Computed values

Formula & Symmetry & System & Functional & Remark & Result \\
\hline
extra sodium atom in fluorosilicate glass (SiOF) with F content of 7% & - & q = +1, midgap Fermi level, mean over the most stable site in each supercell & PBEsol on r2SCAN geometries & not checked against measurements; the glass is a bond-switching model & formation energy in the Na-rich limit (bulk Na reference) -1.71 eV; solution energy referenced to the isolated Na atom -2.86 eV \\
Ti₂AlN & No. 194 & Mo_Al center & DFT (r2SCAN) & not checked against measurements & defect formation energy of dissolved Mo, chemical potentials fixed by bulk Mo and bulk Al 1.29 eV \\
divanadium nitride & No. 162 & Ru_V center, chemical potentials bounded by the elemental phases or spontaneous vacancy formation, competing compounds not considered & PBEsol on r2SCAN geometries & not checked against measurements & E_sol(Ru), V-rich, μ_Ru = E_bulk(Ru) 2.06 eV; E_sol(Ru), N-rich, μ_Ru = E_bulk(Ru) 0.37 eV \\
an extra Cu atom in amorphous MoN & - & relaxed from the largest voids, mean over sites & RPBE on r2SCAN geometries & not checked against measurements; a learned potential made the glass & formation energy in the Cu-rich limit (bulk Cu reference) 1.11 eV \\
nickel monoaluminide & No. 221 & Li_Ni center & DFT (r2SCAN) & not checked against measurements & defect formation energy of dissolved Li, chemical potentials fixed by bulk Li and bulk Ni 0.94 eV \\
one excess La atom in organosilicate low-k dielectric (SiCOH) with 1/4 of bridges as CH₂ & - & q = +1, midgap Fermi level, mean over the most stable site in each supercell & DFT (r2SCAN) & not checked against measurements; the glass is a bond-switching model & formation energy in the La-rich limit (bulk La reference) -0.39 eV; solution energy referenced to the isolated La atom -4.31 eV \\
titanium diboride & No. 191 & V_Ti–O complex, O coordination: 2 B, incl. E_f(V_Ti) vs. elemental Ti, O source: O₂ gas & r2SCAN+rVV10 on rescaled r2SCAN geometries & not checked against measurements & solution energy without ZPE correction 5.65 eV; ΔE_sol (with r2SCAN ZPE correction) 5.70 eV \\
scandium trialuminide & No. 221 & Nb_Al center & RPBE on r2SCAN geometries & not checked against measurements & defect formation energy of dissolved Nb, chemical potentials fixed by bulk Nb and bulk Al 0.88 eV \\